Simulation summary

When monoclinic Y₅W₂O₁₂ (space group C2/m) is calculated with r2SCAN+U with independent particles and r2SCAN+U's gap, where absorption reaches 1 per μm (remark: by direct transitions alone, 0.23 eV above the indirect gap), the photon energy at which the absorption coefficient reaches 1 μm⁻¹ is 1.50 eV.